[HSE06] Rb2SrRu2O7 [I4/mmm]: computed least direct gap = 1.75 eV
[HSE06] LuIn(BO3)2 [R-3]: computed least direct gap = 6.14 eV, computed band gap with spin-orbit coupling = 5.67 eV
[HSE06] Ag2CrS2F [P-3m1]: computed least direct gap = 1.58 eV
[HSE06] ZnV2S4 [Ima2]: computed least direct gap = 1.59 eV
[HSE06] C17H14N2O [P-1]: computed least direct gap = 4.13 eV, computed band gap with spin-orbit coupling = 4.10 eV
[HSE06] ZnNiP2O7 [P21/c]: computed least direct gap = 5.67 eV
[HSE06] MgAs4 [P21/c]: computed least direct gap = 0.89 eV, computed band gap with spin-orbit coupling = 0.67 eV
[HSE06] Ca2AsPO7 [Cm]: computed least direct gap = 6.45 eV, computed band gap with spin-orbit coupling = 6.22 eV
[HSE06] Fr2LiCeCl6 [Fm-3m]: computed least direct gap = 4.84 eV
[HSE06] LiCaGaN2 [P21/c]: computed least direct gap = 3.50 eV, computed band gap with spin-orbit coupling = 3.50 eV
[HSE06] K3CeSm3S8 [R-3m] (remark: 4f levels left out): computed least direct gap = 2.64 eV
[HSE06] LiMn2F6 [C2]: computed least direct gap = 2.69 eV